First-principles data

crystal; symmetry; theory; result
LiCoCl3; R3c; r²SCAN+U+rVV10; "largest atomic moment 2.66 μB; magnetisation 0.00 T; lead of parallel spins over the best other order -26 meV per magnetic atom"
titanium tantalum phosphide (Ti2Ta3P3); P6_3/mcm, no. 193; r2SCAN; energy of formation -0.9 eV/atom